DFT results

1. Cu2CdO4 (I41/a), In substituting for Cd, 1 in 4: PBEsol ΔE_sub -1.63 eV
2. hP12-WB2, substitutional Ir on the W site, 1 in 16: vdW-DF-cx (remark: doubtful: it includes the strain energy of another functional's geometry) ΔE_sub 1.75 eV
3. Cd2GeAs4 (Pnma), substitutional Pd on the Cd site, 1 in 8: PBEsol ΔE_sub 0.14 eV
4. Ba2PbB6O12 (R-3), substitutional La on the Ba site, 1 in 4: optB88-vdW (remark: doubtful: it includes the strain energy of another functional's geometry) ΔE_sub 0.92 eV
5. BaAl4O7 (C2/c), Zn substituting for Al (site 2 of 2), 1 in 8: WC (remark: doubtful: it includes the strain energy of another functional's geometry) ΔE_sub 6.13 eV
6. BaZnIn4 (P21/m), Eu substituting for Ba, 1 in 4: HSE06 ΔE_sub 0.11 eV
7. Fe2AlSi (P4/mmm), Co substituting for Fe, 1 in 16: SOGGA (remark: doubtful: it includes the strain energy of another functional's geometry) ΔE_sub -0.40 eV
8. A15 Ta3Au, substitutional Cu on the Au site, 1 in 8: PBEsol ΔE_sub 0.56 eV